Simulation summary

Calculations on ZnAuPt₂Ba₄ (P-6m2, hexagonal) (biaxially strained by +1.6% in the (11-20) plane) with WC yield a near-Fermi-level density of states (DOS, window half-width ≈ 0.2 eV) of 0.647 states/eV per atom, a strain-induced change in total energy of 2.283 meV per atom and an avg. in-plane stress (+ = tension) of 0.638 GPa.
With revPBE0, we obtain for IrCs₄S₄ (C2/m, monoclinic) (+3% uniaxial strain parallel to [100]) (remark: not the ground state) a net magnetic moment μ of 0.33 μB/atom.
With HSE06+D3, we obtain for BiNSe₂F₆ (Cmmm, orthorhombic) (remark: doubtful: two programs disagree under rev-vdW-DF2) a conduction-band effective mass of 0.74 m_0.
Calculations on Au₄HfSc (C2/m, monoclinic) ([001]–[010] shear strain: +3%) with PET-OMat-S (machine-learned potential) yield a strain-induced change in total energy of 4.663 meV per atom and a τ_shear of 2.666 GPa.
Calculations on tetrarooseveltite (BiAsO₄) with r2SCANh yield a computed electronic band gap of 4.27 eV.
Calculations on LaSb (P6₃/mmc, hexagonal) with HSE12 (remark: doubtful: it includes the strain energy of another functional's geometry) yield an energy relative to the Pm-3m phase of -87.30 meV per atom.
With DFT (PBEsol), we obtain for InIr₄Ca₂Ge₃ (P-4m2, tetragonal) a cell volume per atom of 18.4 Å³ per atom.
Calculations on Sn₂IrCa (Cmcm, orthorhombic) ([010]–[001] shear strain: +4.5%) with DFT (PBEsol) yield a near-Fermi-level density of states (DOS, window half-width ≈ 0.2 eV) of 0.373 states/eV per atom, a strain-induced change in total energy of 6.158 meV per atom and a τ_shear of 1.995 GPa.
Calculations on SnPbMgSe₃ (P3m1, trigonal) with DFT (PBEsol) yield a bulk modulus B_0 of 58 GPa.
Calculations on Ca8Co (Fm-3m) (-1.5% uniaxial strain along [110]) with DFT (PBEsol) yield a strain-induced change in total energy of 0.837 meV per atom and a uniaxial stress σ (positive in tension) of -0.506 GPa.
Calculations on NbAu₃S₃Se (R3m, rhombohedral) with DFT (PBEsol) yield a conduction-band effective mass of 0.22 m_0.
Calculations on Mg3ZnO4 (Pmmm) (-1% biaxial strain in the (100) plane) with HSE06@PBE yield a computed electronic band gap of 5.00 eV.
Calculations on RbMgCrCl6 (P312) (spins alternating (10-11) planes) with DFT (PBEsol) yield a maximum local spin moment of 2.822 Bohr magnetons and an energy relative to the FM-initialized state of -0.17 meV per Cr atom.
Calculations on GaLiC (P6₃/mmc, hexagonal) with PET-OMAD-S (machine-learned potential) yield a ΔE_f of 0.24 eV/atom.
With PET-MAD-S 1.6 (machine-learned potential), we obtain for ZnPtSr₂ (R3m, rhombohedral) a cell volume per atom of 33.3 Å³ per atom.
With r2SCAN+rVV10, we obtain for In₄Al₃N₄P₃ (Imm2, orthorhombic) a ρ_calc of 4.773 g/cc, an average nearest-neighbor distance of 2.175 Å, an a-axis length of 3.660 Å, a b lattice parameter of 3.661 Å, a lattice parameter c of 35.78 Å and a mean first-shell distance at the In site of 2.189 Å.
Calculations on Mg₂BaGe₂ (I4/mmm, tetragonal) with OFR2 yield a near-Fermi-level density of states (DOS, window half-width ≈ 0.2 eV) of 0.291 states/eV per atom.
Calculations on Tl2PdF3Br (Amm2) with rMGGAC yield a hole effective mass (harmonic mean over directions) of 0.702 m_0.
With DFT (PBEsol), we obtain for TaFePb₂O₆ (P4/mmm, tetragonal) (biaxially strained by -3.6% in the (110) plane) (remark: not the ground state; doubtful) a reflectance (589 nm) of 21.29 %, a refractive index n (λ = 589 nm) of 2.529, a refractive index n (λ = 193 nm) of 2.079 and a k (193 nm) of 1.889.
Calculations on Co₂RhInC (P4/mmm, tetragonal) with SevenNet-0 (machine-learned potential) yield a bulk modulus B_0 of 218 GPa.
With hybrid DFT (HSE06), we obtain for Cu₂Pd₃W (P4/mmm, tetragonal) (biaxially strained by +1% in the (001) plane) a computed electronic band gap of 0.00 eV.
With DFT (PBEsol), we obtain for GaFeO₄ (I4₁md, tetragonal) (biaxially strained by -0.8% in the (001) plane) a cell volume per atom of 9.3 Å³ per atom.
With DFT (r2SCAN), we obtain for AuCuK₂Cl₆ (I4/mmm, tetragonal) (biaxially strained by +1% in the (001) plane) a strain-induced change in total energy of 0.588 meV per atom and an avg. in-plane stress (+ = tension) of 0.511 GPa.
With hybrid DFT (HSE06), we obtain for ZrPbO₃ (R-3c, rhombohedral) ([1-100]–[0001] shear strain: +3%) a computed min. direct gap of 3.571 eV, a median ħω of optical transitions of 7.736 eV, a strain-induced change in total energy of 1.255 meV per atom and a τ_shear of 1.611 GPa.